Calculated properties

| Crystal | System | Functional | Remark | Quadrupole coupling C_Q of ¹⁷O [MHz] |
|---|---|---|---|---|
| low-density amorphous structure of InGaZnO4 at 5.24 grams per cubic centimetre | O atom (bonded to 1 In, 1 Ga and 1 Zn; 3.53 Å from the defect) at interstitial H (charge -1; as H on metal; nearest metals Zn at 1.6 Å, Zn at 1.7 Å, In at 3.3 Å, Zn at 3.4 Å and Zn at 3.4 Å) | HSE06 on r²SCAN geometries | such values missed their lab check; a learned potential made the glass; usually not the lowest form at this charge | 5.40 |